Formula & Space group & System & Theory & Result \\
\hline
tetragonal ordered Sn0.25Si0.25Ge0.5 & P-4m2 & - & SevenNet-l3i5 (machine-learned potential) & volume per atom 25.2 Å3/atom \\
trigonal Cd5HgS2Se4 & P3m1 & biaxially strained by +0.8% in the (0001) plane & Stillinger-Weber (force field) & ΔE vs. the undeformed cell 1.267 meV/atom; avg. in-plane stress (+ = tension) 0.932 GPa \\